Computed values

[PBEsol on HSE06 geometries] monoclinic HfO2, Al_Hf–N_O, charge +3, spin 1/2, on the O site with 3 Hf at a mean 2.08 Å, about C1 symmetry, nucleus: O with 1 N at 1.30 Å and 2 Hf at 2.16 to 2.38 Å, 1.3 Å from the atom with the most spin: isotropic ¹⁷O hyperfine coupling a = -10.7 MHz, axial ¹⁷O hyperfine coupling b (A∥ = a + 2b) = -40.2 MHz, quadrupole coupling eQVzz/h of ¹⁷O = -10.8 MHz, net spin on the atom (in its Voronoi cell) = 0.238 electrons
[LAK with a full core hole on r2SCAN geometries] amorphous InGaZnO4, O atom (neighbours Ga at 1.93 Å (which has 4 O), Zn at 1.95 Å (5 O), Ga at 1.97 Å (5 O)), defect-free, quenched sample 4, 1 eV broadening, energy scale calibrated to ZnO's measured peak (remark: not checked against measurements; a learned potential made the glass): peak cross-section of the O K-edge absorption (1st of 4 peaks) = 1.05 Mb, peak cross-section of the O K-edge absorption (2nd of 4 peaks) = 0.66 Mb, peak cross-section of the O K-edge absorption (3rd of 4 peaks) = 0.64 Mb, peak cross-section of the O K-edge absorption (4th of 4 peaks) = 0.51 Mb
[rev-vdW-DF2] RuO4 on clean RuO2(110), coverage 0.85 per nm², intact (remark: the same calculation in r2SCAN+rVV10 missed its lab check): adsorption energy (negative if bound) = -2.51 eV
[transition-state theory on ωB97M(2)//PBE0-D3(BJ)] gas-phase reaction Ru(dmap)3 + H2O → Ru(OH)(dmap)2 + Hdmap, dmap: 1-dimethylamino-2-propoxo (remark: not checked against measurements; the saddle lies below the separated products; the reactants first form a complex; the barrier from the reactants' complex may be much higher): log10 of the rate per molecule in s⁻¹ under 100 Pa of the co-reactant (200 °C) = 3.2, log10 of the rate per molecule in s⁻¹ under 100 Pa of the co-reactant (300 °C) = 3.0, log10 of the rate per molecule in s⁻¹ under 100 Pa of the co-reactant (400 °C) = 2.9
[r2SCAN+rVV10//rev-vdW-DF2] CH adsorbed on CHC-precovered Rh(111) with 4.0 CHC per nm², 1.01 nm² cell (remark: the same calculation in rev-vdW-DF2 missed its lab check on clean surfaces; the surface itself rearranges; the slab's lower magnetic state isn't used): formation energy (against CH4(g) and H2(g)) = 0.67 eV, change in adsorption energy from the clean surface (positive if weaker) = 0.07 eV
[DD-PBE0 on r2SCAN+rVV10 geometries] rutile TiO2 with 2 Al for Ti and 1 O vacancy in 12 formula units, lowest arrangement found, stress-free, space group Pm (remark: not checked against measurements): calculated band gap = 3.37 eV
[PBEsol (partly with r2SCAN force constants) + T-matrix and Boltzmann transport] α-Al2O3 (R-3c), interstitial H, charge +1, no free-carrier scattering, 1e20 defects/cm³, averaged over directions (remark: the same calculation in r2SCAN missed its lab check on dopants that give free carriers; the defect's scattering is probably a little low): lattice thermal conductivity at 300 K (with only the defect's force-constant change, as if it had no mass) = 33.7 W/(m K)
[rev-vdW-DF2] reaction Ti(CH3)Cl3* + Si* → Ti(CH3)Cl2* + SiCl* on Si-terminated C54-TiSi2(111) (remark: this method puts whole depositions too far uphill; the surface itself rearranges; a pose that displaces a surface atom is lower): reaction energy (each species adsorbed separately) = 0.19 eV
[r2SCAN] gallium zinc oxide (amorphous, 1 Ga per 1 Zn), Zn atom (with a share of the trapped electrons; neighbours O at 1.92 and 1.93 Å; nearest metal Zn at 2.44 Å; 4.16 Å from the defect) at interstitial H (charge -1; as a hydroxyl; nearest metals Ga at 2.4 Å, Zn at 2.4 Å, Zn at 2.7 Å, Zn at 3.1 Å and Zn at 3.2 Å) (remark: not checked against measurements; a learned potential made the glass; metals trap two of the electrons, and in HSE06 such forms are almost never as stable as charge +1; includes a lasting rearrangement of the glass; without the cell's charged background, about 0.2 eV higher per unit of positive charge; with the core hole its sign may differ): initial-state Zn 1s binding-energy shift (relative to its element's mean in the defect-free film) = 1.16 eV, initial-state Zn 1s binding-energy shift (relative to the same atom without the defect) = 0.46 eV
[HSE06 (partly with r2SCAN force constants) + T-matrix and Boltzmann transport] wurtzite ZnO (P6_3mc), Sc_Zn, charge +1, no free-carrier scattering, 1e20 defects/cm³ (remark: the same calculation in r2SCAN missed its lab check on dopants that give free carriers; the defect's scattering is probably a little low; the longest shear waves are probably too slow): mean phonon-defect scattering rate (0.5 THz) = 0.034 ns⁻¹, mean phonon-defect scattering rate (1 THz) = 0.33 ns⁻¹
[r2SCAN+rVV10] bare Mo(110), C atom (bonded to 3 H and N; one of 2 alike) of intact adsorbed SiMe3(NMe2), coverage 0.89 per nm² (remark: at best metastable, as a reacted form is lower): shortest bond length C-H = 1.09 Å, longest bond length C-H = 1.11 Å, bond length C-N = 1.48 Å, height above the adsorbate-free surface's top heavy atom = 2.9 Å
[RPBE] (11-27) symmetric tilt boundary about the [1-100] axis in hexagonal close-packed Re (remark: the same calculation in r2SCAN missed its lab check; may depend on the cell's size): grain boundary energy = 1.592 J/m²
[r2SCAN+rVV10] 180° wall between polar domains on the (11-20) plane of wurtzite Al0.917La0.083N, the armchair inversion boundary, one random arrangement of 240 sites (remark: not checked against measurements): wall energy = 233 mJ/m², mean barrier for the wall to move one step, held flat = 276 mJ/m²
[DLPNO-CCSD(T)/CBS//B3LYP-D4 plus ωB97M-V/SMD solvation] Si-Si bond cleavage in SiH2(SiH3)-SiH3 (a cluster model of silicon) by NH3 in aqueous solution, 3 further explicit waters, etchant at 1 mol/L, direct path with no adduct (remark: this method missed its lab check): Gibbs energy barrier at 25 °C (largest rise from the reactants or any minimum reached first) = 164.0 kJ/mol, log10 of the Eyring rate per bond in s⁻¹ (25 °C, 1 mol/L of etchant) = -15.9
[rev-vdW-DF2] CHCCHC/Ru(0001) adsorption system (remark: this method missed its lab check): formation energy (against CH4(g) and H2(g)) = 3.69 eV
[rev-vdW-DF2] Si atom occupying the B lattice site of a freestanding h-BN single layer (remark: the conduction band edge is a weakly bound state; such values missed their lab check): transition level below conduction band (+1/0) = 3.48 eV, transition level below conduction band (0/-1) = 0.98 eV
[r2SCAN with semicore states] amorphous In-Zn oxide (In:Zn = 2:1), O atom (bonded to 2 In and 1 Zn at 1.95 to 2.11 Å), defect-free, quenched sample 2 (remark: such values missed their lab check; a learned potential made the glass): quadrupole coupling C_Q of ¹⁷O = 4.32 MHz
[r2SCAN] amorphous In-Ga-Zn oxide (In:Ga:Zn = 1:1:2), O atom (bonded to 2 Ga and 1 Zn; 2.69 Å from the defect) at an O vacancy holding two H (charge +2; as one H on metal and a hydroxyl; the missing O was bonded to 2 In and 2 Zn; nearest metals Zn at 1.8 Å, In at 2.1 Å, In at 2.4 Å, Zn at 3.0 Å and Ga at 3.4 Å) (remark: not checked against measurements; a learned potential made the glass; without the cell's charged background, about 0.2 eV higher per unit of positive charge; with the core hole its sign may differ): initial-state O 1s binding-energy shift (relative to its element's mean in the defect-free film) = -0.21 eV, initial-state O 1s binding-energy shift (relative to the same atom without the defect) = 0.03 eV
[r2SCAN] non-crystalline In–Ga–Zn oxide with [In]:[Ga]:[Zn] = 5:1:6, O atom (bonded to 3 In and 1 Zn; 2.72 Å from the defect) at interstitial H (charge +1; as a hydroxyl; nearest metals Zn at 2.3 Å, Zn at 2.5 Å, In at 2.5 Å, In at 2.7 Å and In at 2.9 Å) (remark: such values missed their lab check; a learned potential made the glass; the sign means little, as η is near 1): quadrupole coupling C_Q of ¹⁷O = 1.43 MHz, field-gradient asymmetry η = 0.90
[r2SCAN+rVV10] bare, unpassivated (110) NiAl, surface Ni atom (bonded to 6 Al and 4 Ni, and to C of the adsorbate; level with the adsorbate-free surface's top heavy atom) beside reacted CF3 (split into CF2 (on Ni) and F (on Al)), coverage 1.08 per nm² (remark: other products may be lower): shortest bond length Ni-Al = 2.47 Å, longest bond length Ni-Al = 2.56 Å, shortest bond length Ni-Ni = 2.85 Å, longest bond length Ni-Ni = 2.98 Å, bond length Ni-C (to the adsorbate) = 1.80 Å
[r2SCAN-D4//PBE0-D3(BJ)] the gas-phase reaction TiCp(OiPr)3 → TiCp(OH)(OiPr)2 + propene (remark: not checked against measurements): reaction enthalpy at 298 K = 76.5 kJ/mol
[HSE06] N on O's site in amorphous Ga-Zn oxide (Ga:Zn = 1:5), mean over 4 sites with 1 Ga + 3 Zn around the replaced O (remark: a learned potential made the glass; not checked against measurements, and a related check on crystals missed): reaction energy of filling the O vacancy (negative if favourable) (from ½N2, charge 0 when empty and -1 when filled, Fermi level at the conduction band minimum) = -0.01 eV, reaction energy of filling the O vacancy (negative if favourable) (from ½N2, charge +2 when empty and -1 when filled, Fermi level at the conduction band minimum) = -1.05 eV
[r2SCAN] Si-I, Zn_Si, neutral, 2 unpaired electrons (remark: rough, as its electronic state depends on the k-points; sensitive to a small gap between the defect's levels): stretching force constant between Zn and Si (the nearest Si) = 7.1 eV/Å², stretching force constant between Zn and Si (the 2nd to 4th nearest Si) = 3.6 eV/Å²
[r2SCAN-D4//PBE0-D3(BJ)] gas-phase reaction GaH2(OH) → GaH + H2O (remark: not checked against measurements): activation enthalpy at 298 K (one step) = 226.7 kJ/mol